First-principles data

r²SCAN+D3(BJ) run on In4TeSeS2 (space group Cm) finished: lattice constant a = 17.34 Å, lattice constant b = 4.023 Å, lattice constant c = 6.937 Å, density = 5.068 g/cm³, mean distance to the nearest neighbour = 2.583 Å, β of the conventional cell = 98.65 °
PBE run on Pd6Ge2Si (space group P-62m) finished: lattice constant a = 6.700 Å, lattice constant c = 3.488 Å, density = 9.941 g/cm³, mean distance to the nearest neighbour = 2.525 Å, shortest distance between two atoms = 2.455 Å
PBEsol run on Ca2AsCl (space group P3m1), Cu substituting for Ca (6-fold site), under +1.5% of biaxial strain in the (0001) plane (on the ordered crystal's own axes), 1 in 18 finished: lattice constant a = 4.377 Å, lattice constant c = 7.207 Å, mean distance from the doped site to its 6 nearest neighbours = 2.736 Å, change in volume per atom = 0.712 %
PBE+D3(BJ) run on InGaS2 (space group P-6m2) finished: lattice constant a = 3.733 Å, lattice constant c = 15.83 Å
PBE+D3(BJ) run on In4TeSe2S (space group P3m1), tin dopant on an indium site (SnIn) (site 2 of 4), site fraction 1/16 finished: lattice constant a = 4.086 Å, lattice constant c = 16.74 Å, mean distance from the doped site to its 4 nearest neighbours = 2.778 Å, change in volume per atom = 0.567 %
PBE run on Mg2TiGeO6 (space group R3), fluorine dopant on an oxygen site (FO) (site 2 of 2), site fraction 1/24 finished: lattice constant a = 5.097 Å, lattice constant c = 13.94 Å, mean distance from the doped site to its 4 nearest neighbours = 2.171 Å, change in volume per atom = 1.049 %
PBE run on PdNiGe (space group P4/nmm), Fe substituting for Pd, 25% Fe finished: lattice constant a = 3.624 Å, lattice constant c = 6.248 Å, mean distance from the doped site to its 13 nearest neighbours = 2.839 Å, change in volume per atom = -1.643 %
PBEsol run on GaAlN2 (space group Pmn2_1) finished: lattice constant a = 3.146 Å, lattice constant b = 5.447 Å, lattice constant c = 5.093 Å